Simulation summary

1. clean Si(001)-2×1, with one C atom in the nearest like top site that isn't bonded to the site, reaction SiH4(g) → SiH3* + H* (dissociative adsorption) at the two atoms of one dimer (bare Si and bare Si), 2.36 nm² cell: RPBE//r2SCAN+rVV10 (remark: not checked against measurements) E$_{ads}$ before reaction (negative = bound) 0.00 eV, energy of reaction, from isolated reactants to product -1.73 eV
2. hydroxylated monoclinic HfO2(-111), with 2.3 terminal OH and 2.3 bridging OH per nm², reaction O-MoO2Cl* + H2O → O-MoO2(OH)* + HCl (co-reactant's ligand exchange; following O-H* + MoO2Cl2 → O-MoO2Cl* + HCl; the grafted Mo is bonded to two O of the surface), 1.31 nm² cell: ωB97M-V//r2SCAN+rVV10 (remark: not checked against measurements) E$_{ads}$ before reaction (negative = bound) -1.42 eV, reaction energy with both reactants and products at infinite separation 0.24 eV, energy change from separated reactants to products still adsorbed on the surface -0.02 eV, desorption energy of the volatile product 0.26 eV